Computed values

According to DFT-r2SCAN, a (112̄0) thin film of ScTlGeCl₆ (roughly 10 angstroms thick, using the ordered phase's crystallographic axes) has an electron affinity (EA) of 3.6 eV.

At the DFT-r2SCAN level, HgZn₂SSe₂(010) (space group Imm2) (d_slab = 6.1 Å) shows an electron affinity (EA) of 4.1 eV.

According to rev-vdW-DF2, Cd₄ZnTe₅(010) (space group Cm) (d_slab = 6.8 Å) has an electron affinity (EA) of 3.8 eV.

At the r2SCAN+rVV10 level, beta-RbCrCl₃(100) (space group C2/m) (d_slab = 6.0 Å) (remark: not the ground state) shows an electron affinity (EA) of 2.8 eV.

At the DFT-r2SCAN level, K₂HOBr(100) (space group P2₁/m) (d_slab = 19.0 Å) shows an electron affinity (EA) of 0.7 eV.

At the HISS+SOC level, a freestanding sheet of In₂HfSe₃ (space group P2₁/m) (number of layers: 1) shows an electron affinity (EA) of 3.4 eV.

At the TASK level, LiCaCoH₆(110) (space group F4̄3m) (d_slab = 4.7 Å) shows an electron affinity (EA) of 1.6 eV.

At the WC level, Pb₂CGe(112̄0) (space group R3m) (d_slab = 4.0 Å) shows an electron affinity (EA) of 3.9 eV.